HfTiSi4 (space group Amm2), -0.5% uniaxial strain along [001] by PBE -> strain energy Es 0.210 meV atom⁻¹, tension-positive uniaxial stress -0.745 GPa
Zr3TiN4 (space group R-3m), +1.8% shear strain between [1-100] and [0001] by PET-OMat-S (machine-learned potential) -> strain energy Es 1.867 meV atom⁻¹, shear stress τ 2.861 GPa
ScSnGeSbSe5 (space group P3m1), +2% (0001) biaxial strain by LDA (remark: doubtful: it includes the strain energy of another functional's geometry) -> strain energy Es 25.31 meV atom⁻¹
intermetallic TiMoAl6 (space group P4/mmm), uniaxial strain ε = -1% along [001] by LDA (remark: doubtful: it includes the strain energy of another functional's geometry) -> strain energy Es -2.313 meV atom⁻¹
ordered Cd0.375Zn0.625S (space group P3m1), uniaxial strain ε = +3% along [1-100] by SevenNet-l3i5 (machine-learned potential) -> strain energy Es 3.650 meV atom⁻¹, tension-positive uniaxial stress 1.765 GPa
CaBe2CS (space group P3m1), +1.2% (0001) biaxial strain by PBE -> strain energy Es 2.428 meV atom⁻¹, mean in-plane stress (negative in compression) 2.519 GPa
Mn2ZrTiO6 (space group R3), +1.5% biaxial strain in the (0001) plane, other dimensions held by PBE (remark: doubtful: it includes the strain energy of another functional's geometry) -> strain energy Es -25.69 meV atom⁻¹
CdSnS3 (cadmium tin sulfide), 2D sheet, -0.75% in-plane biaxial strain by PET-OMAD-S (machine-learned potential) -> strain energy Es 0.747 meV atom⁻¹, mean in-plane 2D stress (positive = tensile) -0.637 N/m
YSc2N3 (yttrium scandium nitride) (space group Immm), uniaxial strain ε = -0.5% along [100] by SevenNet-l3i5 (machine-learned potential) -> strain energy Es 0.304 meV atom⁻¹, tension-positive uniaxial stress -1.535 GPa
ordered Ta0.75Nb0.25C (space group Cmmm), uniaxial strain ε = -1.5% along [001] by PET-OMat-S (machine-learned potential) -> strain energy Es 3.101 meV atom⁻¹, tension-positive uniaxial stress -6.084 GPa
intermetallic FeCoPdNi (space group Pmmm), uniaxial strain ε = +3% along [010] by EAM (force field) -> strain energy Es 2.674 meV atom⁻¹, tension-positive uniaxial stress 2.468 GPa
SrPbTi2O6 (strontium lead titanium oxide) (space group Pmm2), ε_biax = -2.25% in the (010) plane, all other strains zero by PBEsol -> strain energy Es 13.80 meV atom⁻¹, mean in-plane stress (negative in compression) -8.383 GPa
cubic double perovskite Sr2CrReO6, ε_biax = -3.6% in the (111) plane, all other strains zero by SevenNet-0 (machine-learned potential) -> strain energy Es 37.19 meV atom⁻¹, mean in-plane stress (negative in compression) -14.69 GPa
In6As5Sb (space group P3m1), ε_biax = -4.5% in the (11-20) plane, all other strains zero by LDA -> strain energy Es 54.46 meV atom⁻¹, mean in-plane stress (negative in compression) -7.474 GPa
Ge2TeSe (space group Pmc21), +2.4% biaxial strain in the (001) plane by rVV10 -> strain energy Es 6.958 meV atom⁻¹, mean in-plane stress (negative in compression) 1.598 GPa
TaAs (space group I41md), -1% biaxial strain in the (001) plane by MACE-MPA-0 (machine-learned potential) -> strain energy Es 4.683 meV atom⁻¹, mean in-plane stress (negative in compression) -4.311 GPa